Simulation summary

| crystal | space group | case | functional | remark | result |
|---|---|---|---|---|---|
| boron nitride | F-43m, cubic | nitrogen recoil atom, coordination 4 B, 184-atom box, 0 K, recoil angle ≈3° to [100] and 52° to a PKA-to-neighbor bond vector, impact parameter b = 0.2 Å for N 3.6 Å ahead | r²SCAN molecular dynamics | not checked against measurements | stored defect energy after relaxation (29.7 eV PKA) 15.45 eV |
| InGaAs2 | - | arsenic recoil atom, zinc blende with CuAu ordering, recoil atom bonded to 2 Ga and 2 In, 144-atom cell, T = 0 K, recoil along [-1 0.25 0.08], 41° away from the closest nearest-neighbour bond direction, passing 1.6 Å from the Ga atom 1.9 Å ahead | r²SCAN molecular dynamics | not checked against measurements | stored defect energy after relaxation (17.2 eV PKA) 5.57 eV |
| tungsten(IV) selenide | - | selenium recoil atom, 2H polytype, coordinated by 3 W, 150-atom supercell, T = 0 K, r2SCAN+rVV10 lattice parameters, recoil direction about 3° from [10-10] and 65° from the direction to a bonded neighbor, impact parameter 1.5 Å with the W atom 3.9 Å ahead, single trajectory at a recoil energy of 51.4 eV | r2SCAN | not checked against measurements | E_stored (relaxed defect configuration) 7.64 eV |